Calculated properties

According to r²SCAN+rVV10, the (10-14) face of trigonal CdCu2Mg2Te4 (No. 164) has a surface energy of 0.39 J m-2.
According to DFT-r2SCAN, the (10-13) face of trigonal Br3Cl11Cs2W6 (No. 159) (remark: perhaps lowered by a distortion) has a surface energy of 0.11 J m-2.